| formula | space group | functional | result |
|---|---|---|---|
| Mg2Au6Al | P42/mnm | DFT (r2SCAN) | ⟨q_Bader⟩(Mg) 1.65 e; ⟨q_Bader⟩(Au) -0.88 e; ⟨q_Bader⟩(Al) 1.97 e |
| Y₂RhIrGa₄ | Amm2 | DFT (r2SCAN) | ⟨q_Bader⟩(Y) 1.71 e; ⟨q_Bader⟩(Rh) -1.32 e; ⟨q_Bader⟩(Ir) -1.70 e; ⟨q_Bader⟩(Ga) -0.10 e |
| RhIrP₆ | C2/m | DFT (r2SCAN) | ⟨q_Bader⟩(Rh) 0.02 e; ⟨q_Bader⟩(Ir) -0.08 e; ⟨q_Bader⟩(P) 0.01 e |
| Ga₅Sn₄ | I4/mmm | DFT (r2SCAN) | ⟨q_Bader⟩(Ga) -0.04 e; ⟨q_Bader⟩(Sn) 0.05 e |
| Cs₂TlMg₂F₇ | I4/mmm | DFT (r2SCAN) | ⟨q_Bader⟩(Cs) 0.90 e; ⟨q_Bader⟩(Tl) 0.87 e; ⟨q_Bader⟩(Mg) 1.80 e; ⟨q_Bader⟩(F) -0.89 e |
| C₄H₆Cl₂N₂OV | P1̄ | r2SCAN+rVV10 | ⟨q_Bader⟩(V) 2.01 e; ⟨q_Bader⟩(C) 0.54 e; ⟨q_Bader⟩(O) -0.77 e; ⟨q_Bader⟩(N) -1.40 e; ⟨q_Bader⟩(H) 0.13 e; ⟨q_Bader⟩(Cl) -0.66 e |
| BaCuScSe₃ | Cmcm | DFT (r2SCAN) | ⟨q_Bader⟩(Ba) 1.45 e; ⟨q_Bader⟩(Cu) 0.33 e; ⟨q_Bader⟩(Sc) 1.81 e; ⟨q_Bader⟩(Se) -1.19 e |
| PbNi₃(P₂O₇)₂ | P2₁/c | r2SCAN+U | ⟨q_Bader⟩(Pb) 1.57 e; ⟨q_Bader⟩(Ni) 1.44 e; ⟨q_Bader⟩(P) 3.88 e; ⟨q_Bader⟩(O) -1.53 e |